Relaxed structures from a DFT study of the gas-phase ligand exchange Sn(CH3)2Cl2 + Al(CH3)3 → Sn(CH3)3Cl + Al(CH3)2Cl

They can include metastable forms and fragments. Learned potentials proposed many of the starting structures.

The products' complex (1 Al, 5 C, 2 Cl, 15 H and 1 Sn atoms, singlet), relaxed in ωB97X-D3(BJ):
24
pbc="F F F"
Sn 0.677 1.468 -0.45
C -1.051 2.679 -0.523
H -1.873 2.09 -0.952
H -0.862 3.561 -1.151
H -1.342 2.988 0.489
C 1.672 1.057 1.364
H 2.389 0.24 1.205
H 2.224 1.956 1.68
H 0.953 0.771 2.141
Cl -1.756 0.077 1.514
Cl 0.009 -0.707 -1.331
Al -1.119 -1.749 0.521
C 2.049 1.948 -1.999
H 2.496 2.937 -1.814
H 2.853 1.2 -2.042
H 1.532 1.972 -2.969
C -2.559 -2.695 -0.386
H -3.216 -3.205 0.34
H -3.192 -2.01 -0.973
H -2.173 -3.468 -1.074
C 0.348 -2.635 1.454
H 1.129 -1.929 1.78
H 0.831 -3.397 0.818
H -0.019 -3.15 2.358

The reactants' complex (1 Al, 5 C, 2 Cl, 15 H and 1 Sn atoms, singlet), relaxed in ωB97X-D3(BJ):
24
pbc="F F F"
Sn 1.284 -0.805 1.515
C -0.292 -1.444 2.751
H -0.914 -2.187 2.235
H -0.906 -0.572 3.011
H 0.144 -1.874 3.663
C 2.071 -1.74 -0.192
H 1.306 -1.851 -0.97
H 2.894 -1.116 -0.565
H 2.465 -2.725 0.098
Cl 0.878 1.476 0.974
Cl 3.108 -0.537 2.934
Al -0.677 1.089 -0.934
C 0.616 1.008 -2.412
H 1.354 0.193 -2.329
H 0.092 0.862 -3.375
H 1.182 1.951 -2.501
C -1.51 -0.612 -0.344
H -2.039 -0.522 0.62
H -0.899 -1.53 -0.317
H -2.294 -0.819 -1.097
C -1.789 2.688 -0.718
H -1.2 3.618 -0.804
H -2.57 2.735 -1.498
H -2.306 2.713 0.256
